Simulation summary

## I-42d ZnSnSb2(110) on F-43m SiC(110)
r2SCAN+rVV10 with HSE06 band edges results
valence band discontinuity ΔE_v (positive if higher in ZnSnSb2): 1.90 eV
conduction band discontinuity ΔE_c (positive if higher in ZnSnSb2): 0.04 eV

## double perovskite Ca3WO6(10-1)/cubic MgAl2O4(110) interface
r2SCAN+rVV10 with HSE06 band edges results
valence band discontinuity ΔE_v (positive if higher in Ca3WO6): -0.16 eV
conduction band discontinuity ΔE_c (positive if higher in Ca3WO6): -2.81 eV

## rhombohedral CdCN2(11-20)/monoclinic LuNbO4(110) interface
r2SCAN+rVV10 with HSE06 band edges results
valence band discontinuity ΔE_v (positive if higher in CdCN2): 1.27 eV
conduction band discontinuity ΔE_c (positive if higher in CdCN2): -0.34 eV

## P42/nmc ZrO2(100) on Pnma BeAl2O4(101)
r2SCAN+rVV10 with HSE06 band edges results
valence band discontinuity ΔE_v (positive if higher in ZrO2): 0.59 eV
conduction band discontinuity ΔE_c (positive if higher in ZrO2): -2.13 eV

## tetragonal TmOI(001)/orthorhombic LaFeO3(100) interface
r2SCAN+rVV10 with HSE06 band edges results
remark: 4f levels left out
valence band discontinuity ΔE_v (positive if higher in TmOI): -0.21 eV
conduction band discontinuity ΔE_c (positive if higher in TmOI): 0.14 eV

## P-4m2 AlInP2(100) [zincblende (110)] on P4mm BaTiO3(110)
r2SCAN+rVV10 with HSE06 band edges results
valence band discontinuity ΔE_v (positive if higher in AlInP2): 3.22 eV
conduction band discontinuity ΔE_c (positive if higher in AlInP2): 2.13 eV

## R-3m CdCN2(01-12) on Fd-3m C(100)
r2SCAN+rVV10 with HSE06 band edges results
valence band discontinuity ΔE_v (positive if higher in CdCN2): -0.26 eV
conduction band discontinuity ΔE_c (positive if higher in CdCN2): -1.96 eV

## Pmc21 ScAlN2(100) [wurtzite (11-20)] on P-3m1 Ba5Ta4O15(0001)
r2SCAN+rVV10 with HSE06 band edges results
valence band discontinuity ΔE_v (positive if higher in ScAlN2): 3.14 eV
conduction band discontinuity ΔE_c (positive if higher in ScAlN2): 3.01 eV

## orthorhombic BaCO3(001)/trigonal SnS2(0001) interface
r2SCAN+rVV10 with HSE06 band edges results
valence band discontinuity ΔE_v (positive if higher in BaCO3): 0.85 eV
conduction band discontinuity ΔE_c (positive if higher in BaCO3): 4.84 eV

## Pnma K2SO4(001) on Fddd Sc2Se3(001)
r2SCAN+rVV10 with HSE06 band edges results
valence band discontinuity ΔE_v (positive if higher in K2SO4): -2.52 eV
conduction band discontinuity ΔE_c (positive if higher in K2SO4): 3.81 eV

## F-43m CuBr(110) on P-4m2 AlInAs2(100) [zincblende (110)], fit 3
r2SCAN+rVV10 with dielectric-dependent hybrid r2SCAN band edges results
remark: this method missed its lab check
valence band discontinuity ΔE_v (positive if higher in CuBr): -0.69 eV
conduction band discontinuity ΔE_c (positive if higher in CuBr): 0.40 eV

## tetragonal BaSrTi2O6(110) [perovskite (100)]/tetragonal ZnGeAs2(100) interface
r2SCAN+rVV10 with HSE06 band edges results
valence band discontinuity ΔE_v (positive if higher in BaSrTi2O6): -2.88 eV
conduction band discontinuity ΔE_c (positive if higher in BaSrTi2O6): -0.59 eV

## rhombohedral MoS2(0001)/tetragonal Zn3P2(101) interface
r2SCAN+rVV10 with HSE06 band edges results
valence band discontinuity ΔE_v (positive if higher in MoS2): -0.65 eV
conduction band discontinuity ΔE_c (positive if higher in MoS2): -0.41 eV

## F-43m CdTe(100) on P-4m2 InGaSb2(001) [zincblende (100)], fit 4
r2SCAN+rVV10 with dielectric-dependent hybrid r2SCAN band edges results
remark: not checked against measurements
valence band discontinuity ΔE_v (positive if higher in CdTe): -0.80 eV
conduction band discontinuity ΔE_c (positive if higher in CdTe): 0.76 eV

## R-3m KSmS2(10-14) on F-43m GaSb(110)
r2SCAN+rVV10 with HSE06 band edges results
remark: 4f levels left out
valence band discontinuity ΔE_v (positive if higher in KSmS2): -1.95 eV
conduction band discontinuity ΔE_c (positive if higher in KSmS2): 0.53 eV

## trigonal BaZnO2(01-12)/cubic CuI(110) interface
r2SCAN+rVV10 with HSE06 band edges results
valence band discontinuity ΔE_v (positive if higher in BaZnO2): -1.13 eV
conduction band discontinuity ΔE_c (positive if higher in BaZnO2): 0.30 eV

## tetragonal CdSiAs2(110)/cubic CdTe(110) interface
r2SCAN+rVV10 with HSE06 band edges results
valence band discontinuity ΔE_v (positive if higher in CdSiAs2): 0.24 eV
conduction band discontinuity ΔE_c (positive if higher in CdSiAs2): 0.41 eV

## rhombohedral KNdTe2(10-14)/4H SiC(10-10) interface
r2SCAN+rVV10 with HSE06 band edges results
remark: 4f levels left out
valence band discontinuity ΔE_v (positive if higher in KNdTe2): 1.19 eV
conduction band discontinuity ΔE_c (positive if higher in KNdTe2): -0.36 eV

## tetragonal Li2CN2(101)/tetragonal BaTiO3(110) interface
r2SCAN+rVV10 with HSE06 band edges results
valence band discontinuity ΔE_v (positive if higher in Li2CN2): 0.95 eV
conduction band discontinuity ΔE_c (positive if higher in Li2CN2): 2.58 eV

## cubic ZnS(110)/orthorhombic KAuO2(011) interface
r2SCAN+rVV10 with HSE06 band edges results
valence band discontinuity ΔE_v (positive if higher in ZnS): 0.16 eV
conduction band discontinuity ΔE_c (positive if higher in ZnS): 0.67 eV

## rhombohedral Al2O3(0001)/triclinic In4Sn3O12(001) interface
r2SCAN+rVV10 with HSE06 band edges results
valence band discontinuity ΔE_v (positive if higher in Al2O3): 1.63 eV
conduction band discontinuity ΔE_c (positive if higher in Al2O3): 7.05 eV

## tetragonal Ba4Sb2O(001)/cubic GaP(110) interface
r2SCAN+rVV10 with HSE06 band edges results
valence band discontinuity ΔE_v (positive if higher in Ba4Sb2O): 0.88 eV
conduction band discontinuity ΔE_c (positive if higher in Ba4Sb2O): -0.38 eV

## tetragonal GeO2(101)/rhombohedral CaCO3(0001) interface
r2SCAN+rVV10 with HSE06 band edges results
valence band discontinuity ΔE_v (positive if higher in GeO2): -0.45 eV
conduction band discontinuity ΔE_c (positive if higher in GeO2): -3.84 eV

## lorándite TlAsS2(001)/rhombohedral MoS2(0001) interface
r2SCAN+rVV10 with HSE06 band edges results
valence band discontinuity ΔE_v (positive if higher in TlAsS2): 0.23 eV
conduction band discontinuity ΔE_c (positive if higher in TlAsS2): 0.97 eV